DFT results

DFT-r2SCAN gives Fe5Ir3 (space group P4/mmm) (remark: the crystal is unstable) an energy liberated by reaction with solid Al of 2.24 eV per Al atom. DFT-r2SCAN predicts that tetragonal Sc$_4$Pb$_2$O (space group I4/mmm) (remark: the crystal is unstable) has an energy liberated by reaction with solid Al of 0.76 eV per Al atom. DFT-r2SCAN predicts that tetragonal Fe$_7$Al (space group I4/mmm) (remark: the crystal is unstable) has an energy liberated by reaction with solid Al of 0.93 eV per Al atom. DFT-r2SCAN predicts that Ca3Hg (space group Pnma) has an energy liberated by reaction with solid Al of 0.56 eV per Al atom and a first-step mass gain due to Al uptake of 3.2 %. DFT-r2SCAN predicts that monoclinic Y$_2$Cr$_2$C$_3$ (space group C2/m) has an energy liberated by reaction with solid Al of 0.57 eV per Al atom and a first-step mass gain due to Al uptake of 11.3 %. DFT-r2SCAN predicts that triclinic ordered NiGe$_{0.125}$Si$_{0.875}$ (space group P$\bar{1}$) (remark: the crystal is unstable) has an energy liberated by reaction with solid Al of 0.93 eV per Al atom. DFT-r2SCAN gives orthorhombic CaEuAgSi$_3$ (space group Fmmm) an energy liberated by reaction with solid Al of 0.10 eV per Al atom and a first-step mass gain due to Al uptake of 31.6 %. DFT-r2SCAN gives lanthanum hafnate pyrochlore an energy liberated by reaction with solid Al of 0.37 eV per Al atom and a first-step mass gain due to Al uptake of 18.1 %. DFT-r2SCAN gives cubic Sc$_6$Pd$_7$Al$_{16}$ (space group Fm$\bar{3}$m) an energy liberated by reaction with solid Al of 0.34 eV per Al atom and a first-step mass gain due to Al uptake of 21.1 %. DFT-r2SCAN predicts that tetragonal La$_4$SnSb$_2$ (space group I$\bar{4}$2d) (remark: the crystal is unstable) has an energy liberated by reaction with solid Al of 0.81 eV per Al atom. DFT-r2SCAN gives hexagonal Sc$_3$Ni$_2$In$_4$ (space group P$\bar{6}$) an energy liberated by reaction with solid Al of 0.73 eV per Al atom and a first-step mass gain due to Al uptake of 5.1 %. DFT-r2SCAN gives lanthanum zirconate pyrochlore an energy liberated by reaction with solid Al of 0.54 eV per Al atom and a first-step mass gain due to Al uptake of 23.6 %. DFT-r2SCAN gives rhombohedral Sc$_4$C$_2$S (space group R$\bar{3}$m) (remark: the crystal is unstable) an energy liberated by reaction with solid Al of 1.39 eV per Al atom.